Computed values

CGe₂O₆ [C2], (001) in-plane biaxial strain of -0.8% by DFT-PBEsol -> maximum distance from C to its first-shell neighbors 1.396 Å, (001) out-of-plane strain 0.666 %
CGe₃PbSi₃ [Pmm2], (100) in-plane biaxial strain of +2% by DFT-PBEsol -> maximum distance from C to its first-shell neighbors 2.039 Å, (100) out-of-plane strain -1.185 %
TaNb3C2N2 [Cm], -2% uniaxial strain along [010] by DFT (LDA) -> maximum distance from C to its first-shell neighbors 2.158 Å, average lateral strain 0.774 %
CGeSiSn [Cm], (001) in-plane biaxial strain of -0.75% by DFT-r2SCAN -> maximum distance from C to its first-shell neighbors 1.854 Å, (001) out-of-plane strain 0.428 %
hafnium tantalum molybdenum carbide (HfTaMoC₃) [C2/c], [010] axis strained uniaxially by -2% by DFT-PBE -> maximum distance from C to its first-shell neighbors 2.275 Å, average lateral strain 0.490 %
Mo6C5 [C2/m], +1.6% biaxial strain in the (001) plane by DFT-PBE -> maximum distance from C to its first-shell neighbors 2.270 Å, (001) out-of-plane strain -1.150 %
CN₃Nb₄ [Pm], (100) in-plane biaxial strain of -1% by DFT-PBE -> maximum distance from C to its first-shell neighbors 2.554 Å, (100) out-of-plane strain 1.478 %
CGe₂Si₂Sn [Imm2], (001) in-plane biaxial strain of +1% by DFT-PBEsol -> maximum distance from C to its first-shell neighbors 2.271 Å, (001) out-of-plane strain -0.835 %